First-principles data

With ωB97M-V/SMD//B3LYP-D4, we obtain for the aqueous cleavage of the Si-O bond of Si(CH3)2F-OSiH3 (a cluster model of a low-k organosilicate) by water (3 further explicit waters, in pure water, associative path) (remark: this method missed its lab check) a gas-phase electronic part of the Gibbs energy barrier at 25 °C of 70.2 kJ/mol, a continuum solvation part of the Gibbs energy barrier at 25 °C of -28.2 kJ/mol, a zero-point part of the Gibbs energy barrier at 25 °C of 6.5 kJ/mol, a thermal enthalpy part of the Gibbs energy barrier at 25 °C of -1.6 kJ/mol and an entropic (-TΔS) part of the Gibbs energy barrier at 25 °C of 47.9 kJ/mol.
Calculations on the aqueous cleavage of the Si-N bond of Si(NH2)(OH)2-NHSiH3 (a cluster model of silicon nitride) by HF with H3O⁺ (3 further explicit waters, etchant at 1 mol/L, its parts already together, associative path) with ωB97M-V/SMD//B3LYP-D4 (remark: this method missed its lab check; probably overstates the barrier, as another protonated group would leave first; rough, as its top isn't a saddle; ωB97M-V's Si-N barriers are far below those from measured etch rates) yield a gas-phase electronic part of the Gibbs energy barrier at 25 °C of 84.3 kJ/mol, a continuum solvation part of the Gibbs energy barrier at 25 °C of -40.7 kJ/mol, a zero-point part of the Gibbs energy barrier at 25 °C of -14.3 kJ/mol, a thermal enthalpy part of the Gibbs energy barrier at 25 °C of 1.0 kJ/mol and an entropic (-TΔS) part of the Gibbs energy barrier at 25 °C of -3.8 kJ/mol.
With ωB97M-V/SMD//B3LYP-D4, we obtain for the scission of the Si-N bond of Si(NH$_2$)$_3$-NH$_2$ (a Si3N4 model cluster) by HF$_2$⁻ in aqueous solution (no explicit water beyond the model, etchant concentration 1 mol·L⁻¹, associative mechanism) (remark: this method missed its lab check; with so few waters the barrier may be far off; ωB97M-V's Si-N barriers are far below those from measured etch rates) a gas-phase electronic part of the Gibbs energy barrier at 25 °C of 10.2 kJ/mol, a continuum solvation part of the Gibbs energy barrier at 25 °C of 10.3 kJ/mol, a zero-point part of the Gibbs energy barrier at 25 °C of 12.1 kJ/mol, a thermal enthalpy part of the Gibbs energy barrier at 25 °C of 1.7 kJ/mol and an entropic (-TΔS) part of the Gibbs energy barrier at 25 °C of 33.0 kJ/mol.
Calculations on neutral Hf–O bond hydrolysis in Hf(OH)F$_2$–OHf(OH)$_3$ (HfO$_2$ cluster model) in water (hydrolysis in pure water, 3 additional explicit water molecules) with ωB97M-V/SMD//B3LYP-D4 (remark: this method missed its lab check; the metal has fewer neighbors than in many solids, so may react far more easily than its film; the metal may hold too few waters; ωB97M-V's barriers on metals are below measured ones; forms with a further bridge, which can be much lower, were left out) yield a gas-phase electronic part of the Gibbs energy barrier at 25 °C of 75.8 kJ/mol, a continuum solvation part of the Gibbs energy barrier at 25 °C of -14.8 kJ/mol, a zero-point part of the Gibbs energy barrier at 25 °C of -1.0 kJ/mol, a thermal enthalpy part of the Gibbs energy barrier at 25 °C of -2.8 kJ/mol and an entropic (-TΔS) part of the Gibbs energy barrier at 25 °C of 5.6 kJ/mol.
With ωB97M-V/SMD//B3LYP-D4, we obtain for H$_3$PO$_4$-assisted hydrolysis of the Si–N bond of SiH-NH at a corner of the Si$_4$(NH)$_6$ cage (silicon nitride cluster model, other corners H-terminated) in aqueous solution (3 additional explicit H₂O, etchant at 1 mol L⁻¹, associative reaction path) (remark: this method missed its lab check; rough, as its top isn't a saddle; ωB97M-V's Si-N barriers are far below those from measured etch rates) a gas-phase electronic part of the Gibbs energy barrier at 25 °C of 39.5 kJ/mol, a continuum solvation part of the Gibbs energy barrier at 25 °C of -33.5 kJ/mol, a zero-point part of the Gibbs energy barrier at 25 °C of 2.2 kJ/mol, a thermal enthalpy part of the Gibbs energy barrier at 25 °C of -3.8 kJ/mol and an entropic (-TΔS) part of the Gibbs energy barrier at 25 °C of 8.1 kJ/mol.
Calculations on the breaking of the Zr-O bond by aqueous F⁻ in zirconium silicate modeled as the cluster Zr(OSiH$_3$)$_2$(OH)-OSiH$_3$ (3 additional explicit water molecules, 1 M etchant, pathway in which the metal first binds the incoming group) with ωB97M-V/SMD//B3LYP-D4 (remark: this method missed its lab check; the metal has fewer neighbors than in many solids, so may react far more easily than its film; the metal may hold too few waters; ωB97M-V's barriers on metals are below measured ones; forms with a further bridge, which can be much lower, were left out) yield a gas-phase electronic part of the Gibbs energy barrier at 25 °C of 52.2 kJ/mol, a continuum solvation part of the Gibbs energy barrier at 25 °C of 2.0 kJ/mol, a zero-point part of the Gibbs energy barrier at 25 °C of -3.5 kJ/mol, a thermal enthalpy part of the Gibbs energy barrier at 25 °C of -1.7 kJ/mol and an entropic (-TΔS) part of the Gibbs energy barrier at 25 °C of 4.5 kJ/mol.
With ωB97M-V/SMD//B3LYP-D4, we obtain for F⁻-induced In–N bond scission in the InN model cluster In(OH)$_2$(H$_2$O)-NHIn(OH)$_2$(H$_2$O) in water (3 additional explicit water molecules, 1 M etchant, pathway in which the metal first binds the incoming group) (remark: this method missed its lab check; the metal has fewer neighbors than in many solids, so may react far more easily than its film; the metal may hold too few waters; ωB97M-V's barriers on metals are below measured ones; forms with a further bridge, which can be much lower, were left out) a gas-phase electronic part of the Gibbs energy barrier at 25 °C of 112.3 kJ/mol, a continuum solvation part of the Gibbs energy barrier at 25 °C of -44.3 kJ/mol, a zero-point part of the Gibbs energy barrier at 25 °C of -6.5 kJ/mol, a thermal enthalpy part of the Gibbs energy barrier at 25 °C of 0.0 kJ/mol and an entropic (-TΔS) part of the Gibbs energy barrier at 25 °C of 0.1 kJ/mol.
Calculations on Ge-O bond breaking by HF$_2$⁻(aq) in GeO modeled as a Ge(OH)-OGeOH cluster (3 additional explicit H₂O, etchant at 1 mol L⁻¹, associative reaction path) with ωB97M-V/SMD//B3LYP-D4 (remark: this method missed its lab check) yield a gas-phase electronic part of the Gibbs energy barrier at 25 °C of 83.5 kJ/mol, a continuum solvation part of the Gibbs energy barrier at 25 °C of -22.7 kJ/mol, a zero-point part of the Gibbs energy barrier at 25 °C of -4.5 kJ/mol, a thermal enthalpy part of the Gibbs energy barrier at 25 °C of -0.7 kJ/mol and an entropic (-TΔS) part of the Gibbs energy barrier at 25 °C of -0.2 kJ/mol.
Calculations on the aqueous cleavage of the Si-Si bond of SiH3-SiH3 (a cluster model of silicon) by NH3 (3 further explicit waters, etchant at 1 mol/L, direct path with no adduct) with ωB97M-V/SMD//B3LYP-D4 (remark: this method missed its lab check; rough, as its top isn't a saddle) yield a gas-phase electronic part of the Gibbs energy barrier at 25 °C of 187.2 kJ/mol, a continuum solvation part of the Gibbs energy barrier at 25 °C of -95.9 kJ/mol, a zero-point part of the Gibbs energy barrier at 25 °C of 3.1 kJ/mol, a thermal enthalpy part of the Gibbs energy barrier at 25 °C of 0.5 kJ/mol and an entropic (-TΔS) part of the Gibbs energy barrier at 25 °C of 43.8 kJ/mol.
Calculations on neutral Si–O bond hydrolysis in Si(OSiH$_3$)$_2$(OH)–OH (SiO$_2$ cluster model) in water (associative pathway in pure water, 3 extra explicit H2O) with ωB97M-V/SMD//B3LYP-D4 (remark: this method missed its lab check) yield a gas-phase electronic part of the Gibbs energy barrier at 25 °C of 20.5 kJ/mol, a continuum solvation part of the Gibbs energy barrier at 25 °C of -1.6 kJ/mol, a zero-point part of the Gibbs energy barrier at 25 °C of 15.6 kJ/mol, a thermal enthalpy part of the Gibbs energy barrier at 25 °C of -7.2 kJ/mol and an entropic (-TΔS) part of the Gibbs energy barrier at 25 °C of 62.6 kJ/mol.
With ωB97M-V/SMD//B3LYP-D4, we obtain for the aqueous cleavage of the In-O bond of InCl2(H2O)-OIn(OH)2(H2O) (a cluster model of In2O3) by acid hydrolysis with H3O⁺ (3 further explicit waters, etchant at 1 mol/L, hydrolysis) (remark: this method missed its lab check; the metal has fewer neighbors than in many solids, so may react far more easily than its film; the metal may hold too few waters; ωB97M-V's barriers on metals are below measured ones; forms with a further bridge, which can be much lower, were left out) a gas-phase electronic part of the Gibbs energy barrier at 25 °C of 26.1 kJ/mol, a continuum solvation part of the Gibbs energy barrier at 25 °C of 21.3 kJ/mol, a zero-point part of the Gibbs energy barrier at 25 °C of -8.3 kJ/mol, a thermal enthalpy part of the Gibbs energy barrier at 25 °C of -3.5 kJ/mol and an entropic (-TΔS) part of the Gibbs energy barrier at 25 °C of 6.7 kJ/mol.